Calculated properties

crystal & case & theory & shortest Bi-O distance (center to ligand) [Å] & longest Bi-O distance (center to ligand) [Å] & smallest O-Bi-O angle [degrees] & largest O-Bi-O angle [degrees] \\
\hline
gaseous Bi(OH)3⁻ & doublet, anion of: trihydroxobismuth & ωB97X-D3(BJ) & 2.096 & 2.316 & 78 & 159 \\
gaseous Bi(OMe)3⁻ & doublet, anion of: trimethoxobismuth & ωB97X-D3(BJ) & 2.106 & 2.263 & 86 & 169 \\